First-principles data

monoclinic HgCd3S4 (Cm) / PBEsol / average bond length from S to its 4 closest atoms 2.532 angstrom
monoclinic ZnHg3Se2S2 (Pm) / PBEsol / average bond length from S to its 4 closest atoms 2.523 angstrom
Cd2SSe (Cm) / r2SCAN / average bond length from S to its 4 closest atoms 2.564 angstrom
monoclinic Hg7S2Te5 (Cm) / r2SCAN / average bond length from S to its 4 closest atoms 2.622 angstrom